{"compound": "monoclinic Mg2PbSnS4", "space_group": "P2/m, monoclinic", "method": "DFT-PBEsol", "compression modulus [GPa]": 68}
{"compound": "monoclinic Cu5Ge", "space_group": "C2/m, monoclinic", "method": "DFT-PBEsol", "compression modulus [GPa]": 156}
{"compound": "alpha-cristobalite SiO2", "space_group": "P41212, tetragonal", "method": "DFT-r2SCAN", "compression modulus [GPa]": 14, "measured": "bulk modulus 11.5 GPa (α-cristobalite (cristobalite I))"}
{"compound": "tetragonal Sr2RhAuN", "space_group": "P4/mmm, tetragonal", "method": "PET-OMat-S (machine-learned potential)", "compression modulus [GPa]": 66}
{"compound": "monoclinic NaLiZnSeS", "space_group": "Cm, monoclinic", "method": "DFT-r2SCAN", "compression modulus [GPa]": 40}
{"compound": "BaSr2Ca2Mg", "space_group": "I-4m2", "method": "MACE-MPA-0 (machine-learned potential)", "compression modulus [GPa]": 14}
{"compound": "Mg2Sn2P3As", "space_group": "C2", "method": "DFT-PBEsol", "compression modulus [GPa]": 58}
{"compound": "orthorhombic Hf3ScN", "space_group": "Cmcm, orthorhombic", "method": "PET-OMAD-S (machine-learned potential)", "compression modulus [GPa]": 106}
{"compound": "rhombohedral Cd3Hg2STe4", "space_group": "R3m, rhombohedral", "method": "DFT-PBEsol", "compression modulus [GPa]": 44}
{"compound": "monoclinic InGa2PAs2", "space_group": "Cm, monoclinic", "method": "DFT-PBEsol", "compression modulus [GPa]": 68}
{"compound": "cubic IrPSe", "space_group": "P213, cubic", "method": "vdW-DF2", "compression modulus [GPa]": 131}
{"compound": "Li2SiSe3", "space_group": "Imm2", "method": "SevenNet-l3i5 (machine-learned potential)", "compression modulus [GPa]": 31}
{"compound": "tetragonal Cs2H2S", "space_group": "I4/mmm, tetragonal", "method": "DFT-PBEsol", "compression modulus [GPa]": 17}
{"compound": "trigonal Al6PAs3Sb2", "space_group": "P3m1, trigonal", "method": "PET-OMat-S (machine-learned potential)", "compression modulus [GPa]": 60}
{"compound": "monoclinic Sr2AuBiO6", "space_group": "C2/m, monoclinic", "method": "DFT-PBEsol", "compression modulus [GPa]": 101}
{"compound": "trigonal CaMgS2O8", "space_group": "P-3m1, trigonal", "method": "DFT-PBEsol", "compression modulus [GPa]": 80}
{"compound": "tetragonal YAgAu2", "space_group": "P4/mmm, tetragonal", "method": "DFT-PBEsol", "compression modulus [GPa]": 107}
{"compound": "trigonal K2GeSnBi2", "space_group": "P3m1, trigonal", "method": "DFT-r2SCAN", "compression modulus [GPa]": 23}
{"compound": "Mg3STe2", "space_group": "Imm2", "method": "BEEF-vdW", "compression modulus [GPa]": 39}
{"compound": "tetragonal Ta3Ni2", "space_group": "I4/mmm, tetragonal", "method": "BEEF-vdW", "compression modulus [GPa]": 202}
{"compound": "triclinic Cu2Al2S2TeSe", "space_group": "P1, triclinic", "method": "SevenNet-0 (machine-learned potential)", "compression modulus [GPa]": 64}
{"compound": "tetragonal YNi2GeP", "space_group": "I4mm, tetragonal", "method": "DFT-PBEsol", "compression modulus [GPa]": 147}
{"compound": "monoclinic Cu2HgIn2S5", "space_group": "Cm, monoclinic", "method": "PET-OMAD-S (machine-learned potential)", "compression modulus [GPa]": 68}
{"compound": "tetragonal ScZr2Al", "space_group": "P4/mmm, tetragonal", "method": "PET-OMAD-S (machine-learned potential)", "compression modulus [GPa]": 82}
{"compound": "orthorhombic Ni4CuAgAl2", "space_group": "Cmmm, orthorhombic", "method": "DFT-PBEsol", "compression modulus [GPa]": 179}
{"compound": "Ti4TaNbMo6", "space_group": "Cm", "method": "DFT-PBEsol", "compression modulus [GPa]": 203}
{"compound": "cubic K2WO4", "space_group": "Fd-3m, cubic", "method": "DFT-PBEsol", "compression modulus [GPa]": 43}
{"compound": "monoclinic MgGeO3", "space_group": "C2/m, monoclinic", "method": "rigid-ion Morse (force field)", "compression modulus [GPa]": 124, "measured": "MgGeO3 (ilmenite, R-3): bulk modulus 187 GPa (cubic-anvil XRD)"}
{"compound": "rhombohedral ZrNiSi4", "space_group": "R-3m, rhombohedral", "method": "DFT-r2SCAN", "compression modulus [GPa]": 139}
{"compound": "monoclinic Al3PAsSb", "space_group": "Cm, monoclinic", "method": "SevenNet-0 (machine-learned potential)", "compression modulus [GPa]": 65}
{"compound": "CsCl-type RuSi", "space_group": "Pm-3m, cubic", "method": "PET-OMAD-S (machine-learned potential)", "compression modulus [GPa]": 250}
{"compound": "MgSiO3 post-perovskite", "space_group": "Cmcm, orthorhombic", "method": "PET-OMAD-S (machine-learned potential)", "compression modulus [GPa]": 211, "measured": "bulk modulus 248 GPa (post-perovskite, zero-pressure value from equation-of-state fit to high-pressure data, laser-heated diamond anvil cell)"}